LiHfNO (Pmmn) by TASK (remark: doubtful) => hole mass (harmonic mean over directions) 0.420 m_e
Ba4PI5 (C2/m) by DFT (LDA) (remark: doubtful) => hole mass (harmonic mean over directions) 2.987 m_e
Cd7Se6Te (R3m) by TASK => hole mass (harmonic mean over directions) 0.400 m_e
Zn5NiO6 (C2/m) by r2SCAN+rVV10 => hole mass (harmonic mean over directions) 1.036 m_e, largest spin moment on one atom 1.658 μB
Ga4S4TeSe (Imm2) by DFT (r2SCAN) (remark: doubtful) => hole mass (harmonic mean over directions) 2.074 m_e
Cs2PtP2 (Cmcm) by DFT (LDA) => hole mass (harmonic mean over directions) 0.430 m_e, shear modulus (Hill average) 11.94 GPa, Young's modulus (Hill average) 31.17 GPa, Poisson's ratio (Hill average) 0.305, longitudinal speed of sound in a polycrystal 2.684 km/s
In3Al2P3Sb2 (Imm2) by DFT (r2SCAN) => hole mass (harmonic mean over directions) 0.301 m_e, highest zone-centre vibration of the computed cell 406.9 cm⁻¹
Cs2BaMnBr6 (P-3m1) by r2SCAN+rVV10 (remark: doubtful) => hole mass (harmonic mean over directions) 2.174 m_e
MoGaOCl4 (C2) by r2SCAN+rVV10 => hole mass (harmonic mean over directions) 1.090 m_e, largest spin moment on one atom 0.456 μB
InGe2NbO8 (I-4m2) by DFT (LDA) (remark: doubtful) => hole mass (harmonic mean over directions) 2.711 m_e
YGaAl2N4 (P-42m), lattice parameters set to InGaAl2N4 values by DFT (r2SCAN) => hole mass (harmonic mean over directions) 1.645 m_e
Ag2ZnGeS2Te2 (Fmm2) by hybrid DFT (HSE06) (remark: doubtful: the gap is so narrow that the bands may be inverted) => hole mass (harmonic mean over directions) 0.464 m_e
MgCd2ZnTe4 (Cm) by DFT (r2SCAN) => hole mass (harmonic mean over directions) 0.329 m_e, highest zone-centre vibration of the computed cell 264.7 cm⁻¹, energy of mixing from Cd3ZnTe4 and Mg3ZnTe4 in the Cm structure 0.523 meV/atom
BeHg2Zn2Te5 (R3m) by DFT (r2SCAN) => hole mass (harmonic mean over directions) 0.162 m_e
Gd3RbTl2S6 (C2/m) by DFT (r2SCAN) => hole mass (harmonic mean over directions) 0.513 m_e, shear modulus (Hill average) 27.60 GPa, Young's modulus (Hill average) 69.26 GPa, highest zone-centre vibration of the computed cell 266.4 cm⁻¹, largest spin moment on one atom 7.000 μB, energy of mixing from GdTlS2 and GdRbS2 in the R-3m structure -2.514 meV/atom
Ag2HgBr2I2 (P1) by PBEsol+D3(BJ) => hole mass (harmonic mean over directions) 0.570 m_e
Li2MgBr3Cl (Amm2) by hybrid DFT (HSE06) (remark: doubtful) => hole mass (harmonic mean over directions) 0.979 m_e
As2S5 (arsenic pentasulfide) (Fdd2) by SCAN+rVV10 => hole mass (harmonic mean over directions) 0.967 m_e
MgCdHgSe3 (P3m1) by DFT-PBEsol (remark: doubtful: the gap is so narrow that the bands may be inverted) => hole mass (harmonic mean over directions) 0.079 m_e
K3Li2I5 (Imm2) by DFT (r2SCAN) (remark: doubtful) => hole mass (harmonic mean over directions) 1.592 m_e
MgBeSi2P4 (I-4) by DFT (LDA) => hole mass (harmonic mean over directions) 0.367 m_e, shear modulus (Hill average) 47.78 GPa, Young's modulus (Hill average) 121.7 GPa, highest zone-centre vibration of the computed cell 534.4 cm⁻¹, Poisson's ratio (Hill average) 0.274, longitudinal speed of sound in a polycrystal 7.944 km/s
PbSnS3 (C2/m) by AM05 => hole mass (harmonic mean over directions) 0.617 m_e
Sc2InAlN4 (P3m1) by DFT-PBEsol => hole mass (harmonic mean over directions) 0.614 m_e, shear modulus (Hill average) 49.81 GPa, Young's modulus (Hill average) 134.4 GPa, elastic constant C11 239.7 GPa, elastic constant C12 128.7 GPa
CaMg3H4N4 (P2) by r2SCAN+rVV10 (remark: doubtful) => hole mass (harmonic mean over directions) 1.690 m_e
B3AlP3Sb (Cm) by DFT (LDA) (remark: doubtful: the gap is so narrow that the bands may be inverted) => hole mass (harmonic mean over directions) 0.279 m_e
CsRb2I3 (P-3m1) by DFT-PBEsol => hole mass (harmonic mean over directions) 1.083 m_e, shear modulus (Hill average) 4.97 GPa, Young's modulus (Hill average) 12.89 GPa, elastic constant C11 17.01 GPa, elastic constant C12 5.86 GPa
SnGe2SiO8 (P-4) by hybrid DFT (HSE06) (remark: doubtful) => hole mass (harmonic mean over directions) 2.771 m_e
CsPbTlCl6 (P312) by DFT-PBEsol (remark: doubtful) => hole mass (harmonic mean over directions) 8.407 m_e
Mg2CdZnTe4 (P-4m2) by DFT (r2SCAN) => hole mass (harmonic mean over directions) 0.341 m_e
CaGaH5 (F-43m) by DFT (LDA) => hole mass (harmonic mean over directions) 0.551 m_e
Mg2CdZnS4 (R3m) by PBEsol+D3(BJ) => hole mass (harmonic mean over directions) 1.138 m_e
Li2GeSSe2 (Imm2) by DFT-PBEsol (remark: doubtful: the gap is so narrow that the bands may be inverted) => hole mass (harmonic mean over directions) 0.763 m_e